crystal	case	functional	remark	result
amorphous In-Ga oxide (In:Ga = 1:5)	In atom (bonded to 5 O; 3.52 Å from the defect) at interstitial H (charge -1; as H on metal; nearest metals Ga at 1.5 Å, Ga at 2.7 Å, Ga at 2.9 Å, In at 3.2 Å and Ga at 3.3 Å)	r2SCAN	such values missed their lab check, which had only other elements; a learned potential made the glass; usually not the lowest form at this charge; includes a lasting rearrangement of the glass	¹¹⁵In quadrupolar coupling constant C_Q -239 MHz; quadrupolar asymmetry parameter η_Q 0.81
amorphous In-Ga-Zn oxide (In:Ga:Zn = 2:1:3)	In atom (bonded to 5 O; 2.80 Å from the defect) at an O vacancy holding two H (charge 0; as two H on metals; the missing O was bonded to 4 In; nearest metals In at 2.2 Å, In at 2.3 Å, In at 2.4 Å, In at 2.8 Å and Zn at 3.0 Å)	LAK on r2SCAN geometries	such values missed their lab check, which had only other elements; a learned potential made the glass; the sign means little, as η is near 1	¹¹⁵In quadrupolar coupling constant C_Q -344 MHz
amorphous In-Ga-O with In:Ga = 2:1	In atom (bonded to 6 O; 2.63 Å from the defect) at interstitial H (charge +1; as a hydroxyl; nearest metals In at 2.5 Å, Ga at 2.6 Å, In at 2.6 Å, Ga at 2.8 Å and In at 2.8 Å)	LAK on r2SCAN geometries	such values missed their lab check, which had only other elements; a learned potential made the glass; the sign means little, as η is near 1	¹¹⁵In quadrupolar coupling constant C_Q 68 MHz
amorphous In-Zn-O with In:Zn = 5:1	In atom (bonded to 6 O; 3.77 Å from the defect) (the higher in coupling of 2 such) at an O vacancy holding two H (charge 0; as two H on metals; the missing O was bonded to 2 In and 1 Zn; nearest metals Zn at 2.0 Å, In at 2.2 Å, In at 2.5 Å, Zn at 2.7 Å and In at 3.5 Å)	LAK on r2SCAN geometries	such values missed their lab check, which had only other elements; a learned potential made the glass; includes a lasting rearrangement of the glass	¹¹⁵In quadrupolar coupling constant C_Q 267 MHz
amorphous InGaZnO_x (In/Ga/Zn molar ratio 5/1/3)	In atom (bonded to 5 O; to 6 O without the defect; 2.93 Å from the defect) at interstitial H (charge -1; as H on metal; nearest metals In at 1.8 Å, In at 2.0 Å, Zn at 2.5 Å, Zn at 2.7 Å and In at 2.9 Å)	r2SCAN	such values missed their lab check, which had only other elements; a learned potential made the glass; usually not the lowest form at this charge	¹¹⁵In quadrupolar coupling constant C_Q -265 MHz; quadrupolar asymmetry parameter η_Q 0.74
amorphous In-Ga oxide (In:Ga = 3:1)	In atom (bonded to 5 O and 1 H; to 5 O without the defect; 2.25 Å from the defect) at interstitial H (charge -1; as H on metal; nearest metals Ga at 1.7 Å, In at 2.3 Å, Ga at 2.9 Å, Ga at 3.2 Å and In at 3.3 Å)	HSE06 on r2SCAN geometries	such values missed their lab check, which had only other elements; a learned potential made the glass; usually not the lowest form at this charge	¹¹⁵In quadrupolar coupling constant C_Q -129 MHz
amorphous In-Zn-O with In:Zn = 2:1	In atom (bonded to 6 O; 3.94 Å from the defect) at an O vacancy holding one H (charge -1; as H on metal; the missing O was bonded to 3 In and 1 Zn; nearest metals In at 1.8 Å, In at 2.3 Å, Zn at 2.7 Å, In at 3.7 Å and In at 3.8 Å)	r2SCAN	such values missed their lab check, which had only other elements; a learned potential made the glass; it may ionize in a larger cell; metals trap two of the electrons, and in HSE06 such forms are almost never as stable as charge +1	¹¹⁵In quadrupolar coupling constant C_Q 137 MHz; quadrupolar asymmetry parameter η_Q 0.71
amorphous In-Zn oxide (In:Zn = 1:5)	In atom (with a share of the trapped electrons; neighbours O at 2.05, 2.11 and 2.18 Å; nearest metal Zn at 2.73 Å; 1.8 Å from the defect) at an O vacancy (charge 0; the missing O was bonded to 1 In and 3 Zn; nearest metals Zn at 1.7 Å, In at 1.8 Å, Zn at 2.1 Å, Zn at 2.2 Å and Zn at 3.2 Å)	r2SCAN	such values missed their lab check, which had only other elements; a learned potential made the glass; includes a lasting rearrangement of the glass	¹¹⁵In quadrupolar coupling constant C_Q 269 MHz; quadrupolar asymmetry parameter η_Q 0.44
amorphous In-Ga-Zn oxide (In:Ga:Zn = 3:1:2)	In atom (bonded to 6 O; 2.78 Å from the defect) at an O vacancy holding two H (charge +2; as one H on metal and a hydroxyl; the missing O was bonded to 4 In; nearest metals In at 2.1 Å, In at 2.3 Å, In at 2.3 Å, In at 2.6 Å and Ga at 3.5 Å)	r2SCAN	such values missed their lab check, which had only other elements; a learned potential made the glass	¹¹⁵In quadrupolar coupling constant C_Q -348 MHz; quadrupolar asymmetry parameter η_Q 0.47
amorphous In-Ga-O with In:Ga = 1:1	In atom (bonded to 5 O; 3.51 Å from the defect) at an O vacancy holding one H (charge +1; as H on metal; the missing O was bonded to 3 Ga; nearest metals Ga at 1.7 Å, Ga at 2.0 Å, Ga at 2.3 Å, Ga at 3.3 Å and In at 3.5 Å)	r2SCAN	such values missed their lab check, which had only other elements; a learned potential made the glass	¹¹⁵In quadrupolar coupling constant C_Q 287 MHz; quadrupolar asymmetry parameter η_Q 0.61
amorphous In-Ga-Zn oxide (In:Ga:Zn = 2:1:1)	In atom (bonded to 6 O at 2.11 to 2.43 Å), defect-free, quenched sample 8	r2SCAN with semicore states	such values missed their lab check, which had only other elements; a learned potential made the glass	¹¹⁵In quadrupolar coupling constant C_Q -281 MHz
amorphous InGaZnO_x (In/Ga/Zn molar ratio 2/3/1)	In atom (bonded to 7 O; 2.60 Å from the defect) at interstitial H (charge -1; as a hydroxyl; nearest metals Zn at 2.2 Å, In at 2.4 Å, In at 2.6 Å, In at 2.8 Å and Ga at 3.3 Å)	r2SCAN	such values missed their lab check, which had only other elements; a learned potential made the glass; metals trap two of the electrons, and in HSE06 such forms are almost never as stable as charge +1	¹¹⁵In quadrupolar coupling constant C_Q 192 MHz; quadrupolar asymmetry parameter η_Q 0.73